Computed values

formula  functional  remark  k_hop per path along the easiest direction (T = 25 °C) [s⁻¹]  k_hop per path along the easiest direction (T = 100 °C) [s⁻¹]  k_hop per path along the easiest direction (T = 250 °C) [s⁻¹]  k_hop per path along the easiest direction (T = 400 °C) [s⁻¹]
individual Ru adatom on the (0001) face of ruthenium  transition-state theory on r²SCAN+rVV10  this method missed its lab check on barriers; functionals disagree on its spin  130000  3.9e+06  1.9e+08  1.7e+09
single adatom of Mo on Cu(100) with one quarter of its top-layer sites taken by Zr  transition-state theory on RPBE  not checked against measurements; the adatom is metastable, as it's lower once it enters or rearranges the surface; functionals disagree on its spin; the added element's arrangement is assumed; the prefactor is assumed, and may be tenfold off  9.8e+08  7.1e+09  7.4e+10  2.9e+11
a single Nb adatom on one layer of pseudomorphic Nb on Mo(110)  transition-state theory on PBEsol with r²SCAN+rVV10's prefactor  not checked against measurements; the added element's arrangement is assumed  1.5e+08  9.7e+08  8.5e+09  2.8e+10
isolated Si adatom on Ta(110)  transition-state theory on RPBE with r²SCAN+rVV10's prefactor  the same calculation in r2SCAN+rVV10 missed its lab check on barriers  1.5  520  420000  1.7e+07